Calculated properties

r²SCAN+D3(BJ) run on Li₃PO₄ (I4̄2m, no. 121) (remark: doubtful: it includes the strain energy of another functional's geometry) finished: heat of formation = -2.6 eV atom⁻¹ [experimental value: Li3PO4 (phase not stated): formation enthalpy = -2095.8 kJ/mol (298.15 K)]
HSE06 run on CdHfAs2 (R-3m), on the lattice of MgHfAs2 finished: DOS within ~0.2 eV of EF = 0.146 states/eV per atom
WC run on Nb2Pd (I4/mcm) (remark: without LO-TO splitting) finished: top zone-centre optical mode = 308 cm-1
vdW-DF3-opt2 run on ordered Hf₀.₅Ti₀.₅SnS₂Se₂ (P1, no. 1) finished: heat of formation = -0.9 eV atom⁻¹
r2SCAN run on ScZrRuCo (P4mm, no. 99), +1.2% equibiaxial strain in (100) finished: DOS within ~0.2 eV of EF = 0.409 states/eV per atom, average vF = 3.405 10⁵ m/s, strain energy = 4.761 meV atom⁻¹, direction-averaged in-plane stress σip (positive for tension) = 3.715 GPa
SOGGA run on Ba2Cu (P-3m1) finished: min. optical phonon freq. at Γ (imag. as negative) = 55.74 cm-1
r2SCAN run on Cd4HgSeTe4 (R3m) finished: cell volume per atom = 34 Å³/atom
PBEsol run on YAgSe₂ (C2/m, no. 12), +1% equibiaxial strain in (010) finished: strain energy = 1.226 meV atom⁻¹, direction-averaged in-plane stress σip (positive for tension) = 0.783 GPa
PET-OMat-S (machine-learned potential) run on HfMoZrCN₂ (Cmcm, no. 63) finished: Debye temperature from elastic constants = 554.0 K
HSE06 run on HgLaScCd (F4̄3m, no. 216) finished: heat of formation = -0.4 eV atom⁻¹
r2SCAN run on MgSn3Se4 (Cmmm) finished: mass density = 5.606 g/cc, average nearest-neighbor distance = 2.899 Å, unit-cell edge length a = 8.379 Å, unit cell dimension b = 11.81 Å, c lattice constant = 4.169 Å, mean Mg-site bond distance (CN = 6) = 2.845 Å
SevenNet-l3i5 (machine-learned potential) run on La₂Si (Cmcm, no. 63) (remark: doubtful: it relaxed to a cell whose proportions differ from the given one's by over 8%) finished: cell volume per atom = 30 Å³/atom
PBEsol run on MgSe2 (R-3m), +2.4% biaxial strain in the (0001) plane finished: cell volume per atom = 25 Å³/atom
PBEsol run on LaCu3 (R-3m) finished: heat of formation = -0.1 eV atom⁻¹
PBEsol run on MgIn2HfO6 (R3), -4.5% uniaxial strain along [11-20] finished: min. optical phonon freq. at Γ (imag. as negative) = 116.5 cm-1
LDA run on Nb₂Cr₃Mo (R3̄m, no. 166) finished: DOS within ~0.4 eV of EF = 1.157 states/eV per atom, NbCr₂–NbMo₂ mixing energy (Fd3̄m endmembers as reference) = 27.71 meV atom⁻¹